r²SCAN run on Co6Hf7 [R-3m, No. 166] finished: density of states within about 0.4 eV of the Fermi level = 0.872 states/eV per atom
GGA-PBEsol run on GeTa7 [I4/mmm, No. 139] finished: volume = 17.3 Å³/atom
r2SCAN+D3(BJ) run on 2Ha-tantalum(IV) selenide, ε_[1-100] = +1.2%, uniaxial finished: density of states within about 0.2 eV of the Fermi level = 0.786 states/eV per atom, energy relative to the unstrained cell = 1.442 meV/atom, uniaxial stress, positive in tension = 1.756 GPa
GGA-PBEsol run on Cd5OS4 [I-4m2, No. 119] finished: hole mass (harmonic mean over directions) = 0.240 m_e, shear modulus (Hill average) = 16.43 GPa, Young's modulus (Hill average) = 45.60 GPa, elastic constant C11 = 101.2 GPa, elastic constant C12 = 48.15 GPa
BEEF-vdW run on AuCd4 [I4/m, No. 87] finished: theoretical band gap = 0.00 eV
r²SCAN run on ScGe2 [Cmcm], -1.6% biaxial strain in the (001) plane finished: density of states within about 0.2 eV of the Fermi level = 0.360 states/eV per atom, energy relative to the unstrained cell = 4.845 meV/atom, mean in-plane stress, positive in tension = -2.781 GPa
r²SCAN run on ordered Cd0.5Zn0.5Se [Amm2, No. 38] finished: density = 6.132 g/cm³, mean distance to the nearest neighbour = 2.543 Å, lattice constant a = 5.196 Å, lattice constant b = 5.392 Å, lattice constant c = 6.491 Å, mean distance from the Se site to its 5 nearest neighbours = 2.702 Å
PET-OMAD-S (machine-learned potential) run on KAgCdS2 [P2/c] finished: volume = 25.6 Å³/atom
vdW-DF3-opt2 run on Ba2BiH [P4/nmm, No. 129] finished: theoretical band gap = 0.58 eV
r²SCAN run on Cu2In3Ti3 [P-62m, No. 189] (remark: doubtful) finished: volume = 17.2 Å³/atom
MACE-MPA-0 (machine-learned potential) run on Co2Sn3 [P-4c2], +2% biaxial strain in the (001) plane finished: energy relative to the unstrained cell = 7.662 meV/atom, mean in-plane stress, positive in tension = 3.317 GPa
rev-vdW-DF2 run on Hf2SnS2Se4 [P3m1], at 3 GPa finished: theoretical band gap = 0.17 eV